DFT results

Compound & Space group & Functional & E$_{form}$ [eV per atom] \\
\hline
CrNi3 & Pmmm & GGA-PBEsol & 0.0 \\